Formula & Symmetry & System & Method & Result \\
\hline
LiAuS & Fddd & - & HSE06+D3 & formation energy from the elements -0.78 eV atom⁻¹ \\
manganese nickel gold antimonide Mn$_2$NiAuSb$_2$ & P-4m2, #115 & - & r2SCAN meta-GGA & magnetic moment per atom 1.50 Bohr magnetons per atom \\
Hf$_9$Re$_4$Fe intermetallic & P6$_3$/mmc, #194 & - & r2SCAN meta-GGA & crystal density 15.00 g cm⁻³; E$_{hull}$ (compound itself excluded from the hull) -26 meV/atom; cohesive energy (E$_{coh}$) 6.86 eV atom⁻¹; DOS at the Fermi level 0.70 per eV per atom \\
Ta$_4$V$_5$Cr$_3$ intermetallic & P-6m2, #187 & - & r2SCAN meta-GGA & formation energy from the elements -0.08 eV atom⁻¹ \\
lithium barium copper phosphide Li$_2$BaCu$_2$P$_2$ & P6$_3$/mmc, #194 & - & HSE06 hybrid DFT & magnetic moment per atom 0.00 Bohr magnetons per atom \\
yttrium beryllium zirconium nitride YBeZrN$_3$ & Cmcm, #63 & - & HSE06 hybrid DFT & computed minimum direct band gap 1.33 eV \\
iron iridium silicide Fe$_2$IrSi & F-43m, #216 & transition: Curie & r2SCAN linear response & MFA Curie temperature from linear-response J$_{ij}$ 1429 K; Weiss constant θ from linear-response J$_{ij}$ 1324 K; energy width of the spin-wave dispersion from a linear-response (LR) calculation 579 meV; spin-wave stiffness D from linear response 562 meV Å² \\
ordered In$_{0.5}$Al$_{0.5}$F$_2$ & P4/mbm, #127 & - & r2SCAN meta-GGA & formation energy from the elements -3.17 eV atom⁻¹ \\